{"compound": "popovite (Cu5O2(AsO4)2)", "system": "temperature: 300", "method": "Boltzmann equation in r2SCAN+U", "remark": "without scattering by spins", "κl,avg (300 K, phonon BTE, r2SCAN+U) [W/mK]": 2.43, "smallest principal value of the r2SCAN+U lattice thermal conductivity tensor at 300 K [W/mK]": 1.57, "maximum-to-minimum directional phonon thermal conductivity ratio at 300 K from r²SCAN+U": 2.34}
{"compound": "Cu11Mn13O32", "space_group": "R3, #146", "system": "temperature: 300, grain: 50", "method": "Boltzmann equation in r2SCAN+U", "remark": "without scattering by spins", "κl,avg (300 K, phonon BTE, r2SCAN+U) [W/mK]": 2.62, "lattice thermal conductivity along the least conductive direction at 300 K (BTE, r2SCAN+U) [W/mK]": 2.61, "ratio of κph along the most conductive direction to that along the least conductive (300 K, Boltzmann equation, r²SCAN+U)": 1.02, "r2SCAN+U direction-averaged lattice thermal conductivity κL for 50 nm grains at 300 K [W/mK]": 1.7}
{"compound": "MgNi4O8", "space_group": "R-3m, #166", "system": "temperature: 300", "method": "Boltzmann equation in r2SCAN+U", "remark": "without scattering by spins", "κl,avg (300 K, phonon BTE, r2SCAN+U) [W/mK]": 31.32, "smallest principal value of the r2SCAN+U lattice thermal conductivity tensor at 300 K [W/mK]": 15.06, "maximum-to-minimum directional phonon thermal conductivity ratio at 300 K from r²SCAN+U": 2.62}
{"compound": "Cu2VO3(AsO4)", "space_group": "Cc, #9", "system": "temperature: 300", "method": "Boltzmann equation in r2SCAN+U", "remark": "without scattering by spins", "κl,avg (300 K, phonon BTE, r2SCAN+U) [W/mK]": 1.20, "smallest principal value of the r2SCAN+U lattice thermal conductivity tensor at 300 K [W/mK]": 0.74, "ratio of κph along the most conductive direction to that along the least conductive (300 K, Boltzmann equation, r²SCAN+U)": 1.98}